Calculations on InGa2TeSe2 (P3m1) (+2.4% biaxial strain in the (0001) plane) with r2SCAN+D3(BJ) (remark: without LO-TO splitting) yield a highest phonon wavenumber at q = 0 (without LO–TO splitting) of 283 1/cm.
Calculations on ZrSn2S4Se2 (No. 8) (+0.75% equibiaxial strain in (010)) with PET-OMat-S+D3(BJ) (machine-learned potential) (remark: without LO-TO splitting) yield a highest phonon wavenumber at q = 0 (without LO–TO splitting) of 319 1/cm.
Calculations on α-GeTe (R3m) with r²SCAN (remark: without LO-TO splitting) yield a highest phonon wavenumber at q = 0 (without LO–TO splitting) of 158 1/cm. Measurements on it find a highest zone-centre phonon of 122 cm⁻¹ (rhombohedral, A1 mode, Raman).
With HSE06, we obtain for MgIn2SnAs4 (No. 121) (at p = 2 GPa) (remark: without LO-TO splitting) a highest phonon wavenumber at q = 0 (without LO–TO splitting) of 305 1/cm.
Calculations on CdZnTe2 (No. 26) (+4.5% shear deformation between [100] and [001]) with r²SCAN (remark: without LO-TO splitting) yield a highest phonon wavenumber at q = 0 (without LO–TO splitting) of 176 1/cm.
With r2SCAN+D3(BJ), we obtain for Hf3Se4Te2 (No. 164) (remark: without LO-TO splitting) a highest phonon wavenumber at q = 0 (without LO–TO splitting) of 222 1/cm.
Calculations on ScBS3 (No. 167) with GGA-PBEsol (remark: without LO-TO splitting) yield a highest phonon wavenumber at q = 0 (without LO–TO splitting) of 826 1/cm.
With r²SCAN, we obtain for MgScNO (No. 51) (remark: without LO-TO splitting) a highest phonon wavenumber at q = 0 (without LO–TO splitting) of 587 1/cm.
With PET-OMAD-S (machine-learned potential), we obtain for MgHg4SeTe4 (No. 44) (at p = 4 GPa) (remark: without LO-TO splitting) a highest phonon wavenumber at q = 0 (without LO–TO splitting) of 318 1/cm.
Calculations on CuAg (P-6m2) with PET-OMAD-S (machine-learned potential) (remark: without LO-TO splitting) yield a highest phonon wavenumber at q = 0 (without LO–TO splitting) of 217 1/cm.
Calculations on L12 ZnPt3 (No. 221) (in the CoPt3 lattice) with LDA (remark: without LO-TO splitting) yield a highest phonon wavenumber at q = 0 (without LO–TO splitting) of 224 1/cm.
With AM05, we obtain for WRu3 (No. 221) (remark: without LO-TO splitting) a highest phonon wavenumber at q = 0 (without LO–TO splitting) of 197 1/cm.